formula	symmetry	case	functional	remark	result
reaction Ir(MeCp)(chd)* → Ir(cyclo[C(CH2)CHCHCHCH])(chd)* + H* on Ir(111) precovered with 1.2 (MeCp) per nm²	-	1.61 nm² cell, chd: 1,3-cyclohexadiene	r2SCAN+rVV10//rev-vdW-DF2	the same calculation in rev-vdW-DF2 missed its lab check on clean surfaces' barriers	reaction barrier measured from the adsorbed reactant 0.61 eV
the gas-phase dissociative electron attachment e⁻ + InCl2(OSiH3) → InCl(OSiH3)⁻ + Cl	-	-	r2SCAN-D4//ωB97X-D3(BJ)	not checked against measurements	E_th (thermochemical, 0 K) 0.40 eV
gas-phase reaction ReCp(CO)2(py) → ReCp(CO)2 + pyridine	-	py: pyridine	a collision-limit estimate on r2SCAN-D4//PBE0-D3(BJ)	not checked against measurements	log10 of the upper-bound first-order rate constant (s⁻¹) in the high-pressure limit at 200 °C -2.6; log10 of the upper-bound first-order rate constant (s⁻¹) in the high-pressure limit at 300 °C 1.2; log10 of the upper-bound first-order rate constant (s⁻¹) in the high-pressure limit at 400 °C 3.8
vitreous SiO2	-	reaction Si-O + HBr → Si-Br + H-O of one molecule with one Si-O bond, at one 1.63 Å bond picked for a low transition state, with the attacked Si bonded to 4 O, and the leaving O to 2 Si at an angle of 122° to the bond, before the molecule comes	r2SCAN+rVV10	a learned potential made the glass	Bader charge on the attacked Si atom 3.25 e; net Bader charge on the departing O -1.62 e
the reaction MoCl4(g) + 3 SiH4(g) → MoSi2(s) + SiCl4(g) + 6 H2(g)	-	-	ωB97M-V with measured sublimation enthalpies and rev-vdW-DF2's formation energy of the solid	this method missed its lab check	298 K reaction enthalpy -5.51 eV
monoclinic ZrO2	-	Ru atom occupying a Zr lattice site (RuZr)	DFT-HSE06	a charge may not be stable	lowest stable charge state -4 e
OF⁻ + H dissociation channel of electron attachment to an isolated HOF molecule	-	-	PBE0-D3(BJ)//ωB97X-D3(BJ)	not checked against measurements	E_th (thermochemical, 0 K) 1.99 eV
electron-impact ion-pair formation from gas-phase SbHF giving SbF⁺ and H⁻	-	-	CCSD(T)//ωB97X-D3(BJ)	not checked against measurements	E_th (thermochemical, 0 K) 10.40 eV
the reaction Ni(NO)* → Ni* + NO* on Ni(111)	-	-	harmonic transition-state theory on RPBE//rev-vdW-DF2	-	base-10 logarithm of the per-site reverse rate constant in s⁻¹ at 300 °C and unit coverages 10.2
freestanding (001)-oriented tetragonal HfO2 (P42/nmc) thin film with a thickness of 6 cation layers	-	indexed on a 3.6 × 3.6 × 5.2 Å cell, with 2 NH3 taken up on each face per 25 Å² cell	HSE06 on r2SCAN+rVV10 geometries	not checked against measurements; it may have no barrier to the lower form; only metastable	surface energy σ (mean of both faces, relative to the crystal and free NH3 at 0 K) 0.7 J/m²; energy with respect to the bulk monoclinic (P21/c) phase and isolated NH3 at 0 K 328.0 meV per cation; reaction energy per NH3 taken up by the bare film (negative if exothermic) -0.535 eV
Al3 Cu2	No. 164	complex of one Al atom on an Cu site and one Cu vacancy	DFT-PBEsol	the same calculation in r2SCAN missed its lab check on diffusion in compounds	effective energy of formation of the defect at 300 °C, stoichiometric crystal 1.43 eV
hydroxylated α-Al2O3(0001) slab carrying 15.3 bridging OH groups per square nanometer of surface	-	Cl atom (in C3H7Cl2Si; bonded to Si; accepting an H bond from O; one of 2 alike) of the adsorbed product of the step O-H* + Si(nPr)Cl3 → O-Si(nPr)Cl2* + HCl, coverage 0.73 per nm²	PBEsol ΔSCF on r2SCAN+rVV10 geometries	not checked against measurements; the product may have lower forms	core-level Cl 2p3/2 binding-energy shift (relative to Cl bonded to Si in gaseous Si(nPr)Cl3) -2.21 eV
clean W(110) surface	-	2,2,6,6-tetramethyl-3,5-heptanedione (enol) adsorbed, 1.48 nm² cell, gas at 10 Pa	transition-state theory on optB88-vdW//r2SCAN+rVV10	not checked against measurements	log10 θ_eq of the intact molecule at 250 °C, neglecting reactions 0.0
wurtzite ZnO with Mg on 16.7% of the cation sites	-	(0001) film at -2% biaxial strain, one quasi-random Zn40Mg8O48 cell	r2SCAN+rVV10	not checked against measurements	piezoelectric coupling coefficient k_t^2 6.2 %
clean Si(001)-(2×1) surface	-	band of the rock of SiH2 bonded to C and Si (mixed with the motion of the slab's own bonds; one mode per cell) at the reacting site after the step SiH3CH3(g) → SiH2CH3* + H* (at the two atoms of one dimer (bare Si and bare Si)), 2.4 nm² cell	rev-vdW-DF2	the product may have lower forms	harm. freq. 435 cm^-1
paratellurite (TeO2)	-	Li interstitial (Li_i)	DD-RSH-CAM	this charge state isn't settled	shortest Li–O separation, defect charge -1 1.91 Å
an extra Cu atom in amorphous SiBCN with 8% H	-	charge -1, mean over cells' lowest sites	DFT-r2SCAN	the glass is a bond-switching model; the guest binds to a flaw of the glass in some cells	QTAIM charge of Cu 0.38 e; total magnetic moment 0 Bohr magnetons
the gas-phase reaction BCl2(NMe2) → BCl2 + NMe2	-	-	a collision-limit estimate on r2SCAN-D4//PBE0-D3(BJ)	not checked against measurements	log10 of the upper-bound first-order rate constant (s⁻¹) in the high-pressure limit at 200 °C -33.3; log10 of the upper-bound first-order rate constant (s⁻¹) in the high-pressure limit at 300 °C -24.0; log10 of the upper-bound first-order rate constant (s⁻¹) in the high-pressure limit at 400 °C -17.5
gaseous ReMe4⁺	-	triplet, cation of: tetramethylrhenium	ωB97X-D3(BJ)	-	r(Re-C) (center to ligand) 2.018 Å; min ∠C-Re-C 109 °; largest ∠C–Re–C 110 °
gas-phase reaction MoO2(iPr-amd)2 → MoO2(iPr-amd) + iPr-amd	-	iPr-amd: N,N'-diisopropylacetamidinato	ωB97M-V//PBE0-D3(BJ)	not checked against measurements	bond dissociation enthalpy at 298 K 277.6 kJ mol⁻¹; ΔG_rxn at 298 K and 1 bar 202 kJ mol⁻¹; ΔG_rxn at 500 K and 1 bar 151 kJ mol⁻¹; ΔG_rxn at 700 K and 1 bar 100 kJ mol⁻¹
gaseous CoOI2	-	name: diiodooxocobalt	ωB97M-V without VV10//ωB97X-D3(BJ)	not checked against measurements; a ground state's spin is unsure	rotationally averaged electronic polarisability in the static limit 17.8 Å³
gas-phase dissociation Nb(NEt2)3 → Nb(NEt2)2 + NEt2	-	-	PBE0-D3(BJ)//ωB97X-D3(BJ)	not checked against measurements	bond dissociation energy D_0 3.12 eV
Si3H8* + Cl* -> SiH3SiH2SiH2* + HCl* on Co/Si-terminated CoSi (100)	-	-	rev-vdW-DF2	not checked against measurements; an adsorbate has partly split	surface reaction energy ΔE, each adsorbate in its own cell 0.61 eV
Hf1 O4 Zr1	No. 7	vacancy-vacancy pair (VO–VHf), polar orthorhombic phase, Hf and Zr in alternate (001) planes, charge -3, spin 1/2, on the O site with 2 Hf and 1 Zr at a mean 2.11 Å, about C1 symmetry, nucleus: Zr with 6 O at 2.02 to 2.28 Å, with the most spin	DD-PBE0 on HSE06 geometries	hardly checked against measurements for such a metal; much of the isotropic part may be the PAW potential's error; the isotropic part is numerically unsure by about 3 MHz; the orbital term is left out, and may be large; the isotropic part lacks core polarization	⁹¹Zr Fermi contact term A_iso -115 MHz